Task: estimate the SevenNet-l3i5 (machine-learned potential) result for Mn<sub>2</sub>Fe<sub>2</sub>Co (space group No. 8) ((001) in-plane biaxial strain of +1.2%).
Answer: volume per atom 11.0 Å^3/atom

Task: estimate the PET-OMat-S (machine-learned potential) result for Na<sub>2</sub>Mg<sub>2</sub>CTe (space group No. 25).
Answer: volume per atom 24.7 Å^3/atom

Q: What does GGA-PBEsol give for Mg<sub>2</sub>Zn<sub>3</sub>O<sub>5</sub> (space group No. 160)?
A: The volume per atom is 11.8 Å^3/atom.

Task: estimate the PET-MAD-S 1.6 (machine-learned potential) result for Li<sub>3</sub>SnC<sub>2</sub> (space group No. 44).
Answer: volume per atom 17.0 Å^3/atom